{"formula": "Rb₂CdGeSe₄", "sg": "#121", "xc": "DFT-PBEsol", "bulk modulus B [GPa]": 22}
{"formula": "CaAgBiO₄", "sg": "#82", "xc": "MACE-MPA-0 (machine-learned potential)", "remark": "doubtful: the cell is unstable against strain in DFT", "bulk modulus B [GPa]": 31}
{"formula": "Ta4Cu", "sg": "Fmmm", "xc": "PET-OMAD-S (machine-learned potential)", "bulk modulus B [GPa]": 177}
{"formula": "SrLaPd2P2", "sg": "P-3m1", "xc": "DFT-PBEsol", "bulk modulus B [GPa]": 95}
{"formula": "CsRb₃Ca₄As₂Sb₂", "sg": "#107", "xc": "DFT-PBEsol", "bulk modulus B [GPa]": 20}
{"formula": "Zr₄Ga₂CN", "sg": "#164", "xc": "PET-MAD-S 1.6 (machine-learned potential)", "bulk modulus B [GPa]": 130}
{"formula": "BaCuSiGe₂", "sg": "#107", "xc": "PET-OMat-S (machine-learned potential)", "bulk modulus B [GPa]": 64}
{"formula": "ZrPt₂Ag", "sg": "#123", "xc": "DFT-PBEsol", "bulk modulus B [GPa]": 195}